We ran rev-vdW-DF2 on WMo3Te6S2 (Pm) and found that its hole mass (harmonic mean over directions) is 1.815 m_e and its energy of mixing from WMo3Te8 and WMo3S8 in the Pmm2 structure is 31.82 meV/atom.
We ran PBEsol on HfZrPbSiO₈ (I4̄m2, no. 119) (remark: doubtful) and found that its hole mass (harmonic mean over directions) is 1.484 m_e.
When an ultrathin sheet of MnBi₂Te₄ (R3̄m, no. 166) (layer number N = 1) is calculated with PBE+D3(BJ), the hole mass (harmonic mean over directions) is 0.407 m_e and the largest spin moment on one atom is 4.171 μB.
We ran LDA+U on Sr2ScVO6 (I4/m) (remark: doubtful) and found that its hole mass (harmonic mean over directions) is 1.704 m_e.
When a sheet of CdTeMoO6 (P-421m) (2 layers) is calculated with r2SCAN, the hole mass (harmonic mean over directions) is 5.968 m_e.
We ran PBEsol on Cd6Hg2MgZnSe10 (P1) and found that its hole mass (harmonic mean over directions) is 0.111 m_e and its energy of mixing from Cd3HgZnSe5 and Cd3HgMgSe5 in the Cm structure is -0.049 meV/atom.
We ran LDA on Ca₃NP (Pm3̄m, no. 221) and found that its hole mass (harmonic mean over directions) is 0.219 m_e.
We ran r2SCAN on TaAsO₅ (P4/nmm, no. 129) (remark: doubtful) and found that its hole mass (harmonic mean over directions) is 2.872 m_e.